DFT results

According to HSE06 hybrid DFT, a Si substitutional on Ga next to interstitial F in GaInO4Zn (space group P2/m) (Ga and Zn ordered in rows, charge +1, spin 1/2, about C1 symmetry, nucleus: In with 6 O at 2.15 to 2.25 Å, 4.93 Å from the atom with the most spin) (remark: a lower, rearranged state exists) has a C_Q(¹¹⁵In) of 194 MHz, a nuclear quadrupole coupling asymmetry η of 0.50, a Voronoi atomic spin population ρ of -0.001 electrons and a p-orbital spin population in the atom's PAW sphere of -0.001 electrons.

At the r2SCAN meta-GGA level, a substitutional Ga atom next to interstitial H in diamond cubic Si (charge 0, Cs symmetry, atom: the defect's H, with 1 Si and 1 Ga as neighbours) shows a highest local vibrational mode (LVM) frequency with only this atom allowed to move of 2249 cm-1, a middle principal Einstein frequency of the atom with the rest of the lattice held fixed of 418 cm-1 and an Einstein wavenumber along the softest principal axis (all other atoms fixed) of 289 cm-1.